compound & symmetry & case & experiment & method & remark & result \\
\hline
rhombohedral Sn$_4$GeSi$_3$ & No. 160 & +4.5% shear deformation between [1$\bar{1}$00] and [0001] & - & r²SCAN & - & mean nearest-neighbour distance 2.555 angstrom; shortest Sn–X distance (X in the first shell) 2.600 angstrom; longest Sn–neighbour distance in the first coordination sphere 2.790 angstrom \\
cubic CuBC$_4$N$_4$ & No. 215 & +2.4% biaxial (111) strain at constant perpendicular cell length & - & PET-OMAD-S (machine-learned potential) & - & strain-induced change in total energy 7.571 meV atom⁻¹; ⟨σ$_∥$⟩ (tension positive) 3.130 GPa \\
cubic ZrAgAu$_4$ & No. 216 & - & - & GGA-PBEsol & - & average DOS within approximately ±0.2 eV of the Fermi level 0.578 states/eV per atom; G$_{VRH}$ 47.22 GPa; isotropic Young's modulus in the Voigt–Reuss–Hill (VRH) scheme 128.9 GPa; elastic stiffness constant C$_{11}$ 202.5 GPa; elastic stiffness constant C$_{12}$ 137.6 GPa; elastic stiffness constant C$_{44}$ 60.70 GPa \\
MgCd2S3 & Immm & - & - & MACE-MPA-0 (machine-learned potential) & - & E$_f$ -0.80 eV atom⁻¹ \\
orthorhombic TaW$_3$Si$_8$ & No. 47 & - & - & HSE & - & calculated band gap E$_g$ 0.00 eV \\
tetragonal W$_2$RhAl & No. 139 & - & - & r²SCAN & - & E$_f$ -0.19 eV atom⁻¹ \\
orthorhombic HfTi$_2$NbN$_4$ & No. 25 & - & - & HSE & - & calculated band gap E$_g$ 0.00 eV \\
tetragonal Ca$_5$STe$_4$ & No. 119 & - & - & r²SCAN & - & mass density 3.194 g/cm³; mean nearest-neighbour distance 2.966 angstrom; a 5.301 angstrom; unit-cell edge length c 27.49 angstrom; average distance from the Ca site to its 4 nearest neighbors 3.012 angstrom \\
tetragonal Sc$_2$Si & No. 140 & - & - & GGA-PBEsol & - & lowest optical-branch frequency at the BZ center (negative for an imaginary mode) 41.16 cm^-1 \\
monoclinic SrAs$_3$ & No. 12 & - & - & GGA-PBEsol & - & E$_f$ -0.56 eV atom⁻¹ \\
zincblende BP & - & - & band gap 2.1 eV & rSCAN & - & calculated band gap E$_g$ 1.43 eV \\
monoclinic HfMoSn$_2$S$_8$ & No. 12 & pressure: 2 GPa & - & r²SCAN & without LO-TO splitting & top zone-centre optical mode 347 cm^-1 \\
Zn2HfO4 & C2/m & - & - & MACE-MPA-0 (machine-learned potential) & - & lowest optical-branch frequency at the BZ center (negative for an imaginary mode) 78.11 cm^-1 \\
cubic Mg$_3$NBi & No. 221 & pressure: 20 GPa & - & HSE & - & calculated minimum vertical band gap 1.616 eV \\
orthorhombic Ca$_3$ZnO$_4$ & No. 65 & - & - & PBE0-1/3 & - & calculated minimum vertical band gap 6.121 eV \\
CrB-type TaB & - & +4.5% shear deformation between [100] and [010] & - & MACE-MPA-0 (machine-learned potential) & without LO-TO splitting & top zone-centre optical mode 593 cm^-1 \\
Te4AsP3Se2 & Cm & - & - & r2SCAN+D3(BJ) & doubtful: the cell and its end members may not have kept one structure & ΔE$_{mix}$ vs. R$\bar{3}$m Te$_2$As$_2$Se and R$\bar{3}$m Te$_2$P$_2$Se 3.229 meV atom⁻¹ \\
tetragonal Ti$_4$NiCu & No. 123 & - & - & PET-OMat-S (machine-learned potential) & - & E$_f$ -0.22 eV atom⁻¹ \\
monoclinic CdHgSe$_2$ & No. 8 & - & - & Stillinger-Weber (force field) & without LO-TO splitting & top zone-centre optical mode 246 cm^-1 \\
BaAl4Ge2Si & P4/mmm & - & - & GGA-PBEsol & - & E$_f$ -0.20 eV atom⁻¹ \\
monoclinic Al$_4$GeO$_8$ & No. 12 & +2% [100] uniaxial strain & - & rigid-ion Morse (force field) & - & strain-induced change in total energy 1.684 meV atom⁻¹; uniaxial stress (tension positive) 2.789 GPa \\
monoclinic NaLiAu$_2$F$_8$ & No. 12 & under biaxial strain of +2.4% in the (001) plane & - & r²SCAN & - & mean atomic volume 14.5 Å3/atom \\
tetragonal Al$_2$SiS & No. 122 & -2% [100] uniaxial strain & - & r²SCAN & - & lowest optical-branch frequency at the BZ center (negative for an imaginary mode) 127.0 cm^-1; Tr(κ$_L$)/3 at 300 K 24.72 W/(m K); κ$_{lat}$ ⊥ c at 300 K 24.89 W/(m K); c-axis component of the lattice thermal conductivity tensor at 300 K 24.37 W/(m K); average lattice thermal conductivity of the isotopically pure crystal at 300 K 24.90 W/(m K) \\
CaPtAl2 & R3m & - & - & r²SCAN & - & mean atomic volume 21.4 Å3/atom \\
Ta3Mo & Immm & - & - & EAM (force field) & - & lowest optical-branch frequency at the BZ center (negative for an imaginary mode) 92.51 cm^-1 \\
tetragonal B$_7$NSb$_6$ & No. 119 & - & - & HSE & - & E$_f$ 0.55 eV atom⁻¹ \\
tetragonal Sc$_3$Ir$_2$Zn & No. 123 & - & - & r²SCAN & - & E$_f$ -0.92 eV atom⁻¹ \\
tetragonal Ga$_4$PAs$_2$Sb & No. 121 & - & - & GFN1-xTB (tight binding) & without LO-TO splitting & top zone-centre optical mode 301 cm^-1 \\
rhombohedral Mg$_2$AuZn$_3$ & No. 166 & - & - & r²SCAN & - & c-axis resistivity scaling figure of merit (ρ$_{0λ}$) 12.95 10⁻¹⁶ Ω m² \\
tetragonal MgAu$_2$S$_4$ & No. 88 & - & - & GGA-PBEsol & - & mean atomic volume 18.8 Å3/atom \\
tetragonal Na$_2$HgSiSe$_4$ & No. 121 & - & - & vdW-DF3-opt2 & - & E$_f$ -0.61 eV atom⁻¹ \\
rhombohedral PbSn & No. 166 & -3% [1$\bar{1}$00] uniaxial strain & - & r²SCAN & - & mean atomic volume 38.3 Å3/atom \\